Crystal & Case & Theory & Remark & BE(Ir 4f7/2) relative to the Fermi edge with single-line experimental calibration [eV] & Ir 4f7/2 chemical shift referenced to the substrate's own Ir 4f7/2 line [eV] \\
\hline
bare Ir(111) surface & surface Ir atom (bonded to 9 Ir, and to O of the adsorbate; 0.1 Å above the adsorbate-free surface's top heavy atom) beside intact adsorbed AlMe2(OiPr), adsorbate coverage of 0.98 per nm² & PBEsol ΔSCF on r2SCAN+rVV10 geometries & its lab check passed, but had no case like this; partly dissociated, with a bond stretched by over 18% & 60.73 & -0.08 \\